Simulation summary

r2SCAN ΔSCF on r2SCAN+rVV10 geometries predicts that a C atom (in a molecule with no bond to the surface; bonded to 3 H and Si; one of 3 alike) of intact adsorbed SiMe3(OEt) on a-SiO2 with OH coverage of 4.1 nm⁻² (areal coverage of 0.69 per square nanometer) (remark: not checked against measurements; one small patch, and a learned potential made the glass; the surface is metastable, as it has a lower form) has a core-level C 1s binding-energy shift (relative to C bonded to 3 H and Si in gaseous SiMe3(OEt)) of -0.30 eV.
HSE06 ΔSCF on r2SCAN+rVV10 geometries gives a C atom (in C5H5Hf; bonded to H, 2 C and Hf; one of 5 alike) of the adsorbed product of the step O-H* + (O)2Hf(C5H5)(NMe2)* → (O)3Hf(C5H5)* + HNMe2 (earlier: HfCp(NMe2)3 binds at O-H and loses NMe2 as HNMe2, then the grafted group loses NMe2 as HNMe2 to another O-H) on hydroxyl-covered monoclinic HfO2(-111) with OH densities of 2.3 nm⁻² (terminal) and 2.3 nm⁻² (bridging) (areal coverage of 0.76 per square nanometer) (remark: not checked against measurements; the product may have lower forms) a ΔEB(C 1s) vs. C bonded to H, 2 C and Hf in HfCp(NMe2)3(g) of 0.20 eV.